DFT results

BiInTe3 (R3m, rhombohedral) / r2SCAN+rVV10 / calculated smallest valence-to-conduction band gap at the same k-point: 1.113 eV
Pt5PdS12 (C2/m), +1.6% uniaxial strain along [100], other dimensions held / CAM-B3LYP / calculated smallest valence-to-conduction band gap at the same k-point: 3.767 eV
YP5 (P2_1/m, monoclinic) / M06-2X / calculated smallest valence-to-conduction band gap at the same k-point: 3.466 eV
H8As2ClF (F-43m, cubic) / DSH / calculated smallest valence-to-conduction band gap at the same k-point: 7.598 eV
MgCdHg4Se2Te4 (C2) / DD-RSH-CAM / calculated smallest valence-to-conduction band gap at the same k-point: 2.105 eV
PbMg2S3 (P3m1, trigonal) / DD-PBE0 / calculated smallest valence-to-conduction band gap at the same k-point: 2.717 eV
α-SrSiO3 (C2/c, monoclinic), +1.2% [010] uniaxial strain / LDA / calculated smallest valence-to-conduction band gap at the same k-point: 4.655 eV
Pb4Sn3S6Se (Cm) / r2SCAN+rVV10 / calculated smallest valence-to-conduction band gap at the same k-point: 0.259 eV